DFT results

## Ba₃SiO₅ in I4/mcm, #140
r2SCAN, on the structure from r2SCAN0 results
optical relative permittivity at the r²SCAN level: 3.56

## KGaSb4 in Pnma
r2SCAN, on the structure from r2SCAN results
optical relative permittivity at the r²SCAN level: 11.47

## two-layer pseudowollastonite (CaSiO₃)
r2SCAN, on the structure from r2SCANh results
optical relative permittivity at the r²SCAN level: 2.71

## MgHgTe₂ in R3m, #160
r2SCAN, on the structure from HSEsol results
optical relative permittivity at the r²SCAN level: 8.34

## perovskite BiInO₃ in Pna2₁, #33
r2SCAN, on the structure from r2SCANh results
optical relative permittivity at the r²SCAN level: 5.37

## CsEr2Cu3Se5 in Cmcm
r2SCAN, on the structure from HSEsol results
optical relative permittivity at the r²SCAN level: 7.89

## Zn₂SiTe₄ in I4̄, #82
r2SCAN, on the structure from HSEsol results
optical relative permittivity at the r²SCAN level: 8.89

## CuCd2GaTe4 in I-4
r2SCAN, on the structure from HSEsol results
optical relative permittivity at the r²SCAN level: 9.20

## LiGaGe₂Se₆ in Cc, #9
r2SCAN, on the structure from HSEsol results
optical relative permittivity at the r²SCAN level: 5.99

## layered LiNbO₂
r2SCAN, on the structure from r2SCANh results
optical relative permittivity at the r²SCAN level: 8.22

## NdCu₃S₃ in R3̄, #148
r2SCAN, on the structure from HSE06 results
optical relative permittivity at the r²SCAN level: 9.12

## Cu2SiTe3 in Cc
r2SCAN, on the structure from r2SCANh results
optical relative permittivity at the r²SCAN level: 13.99

## CuGa₃As₂Te₂ in P4̄m2, #115
r2SCAN, on the structure from HSEsol results
optical relative permittivity at the r²SCAN level: 11.88

## PmAg3Te3 in R-3
r2SCAN, on the structure from HSE06 results
optical relative permittivity at the r²SCAN level: 10.12

## LiBeSb in P6₃mc, #186
r2SCAN, on the structure from r2SCAN results
optical relative permittivity at the r²SCAN level: 11.73

## CaBeGe₂As₄ in I4̄, #82
r2SCAN, on the structure from B3LYP results
optical relative permittivity at the r²SCAN level: 12.55